Calculated properties

| Formula | Case | Method | Remark | (2+/0) charge transition level below the CBM [eV] | (2+/0) charge transition level above the VBM [eV] |
|---|---|---|---|---|---|
| self-trapped holes (a peroxide at charge +2) in amorphous InGaZnO4 | on atoms within a few Å of an O site at the top of the valence band, originally bonded to Ga at 1.79 Å, Zn at 1.90 Å, Zn at 2.05 Å | hybrid DFT (HSE06) | a learned potential made the glass; not checked against measurements, and a related check on crystals missed; one site in one model | 1.60 | 0.78 |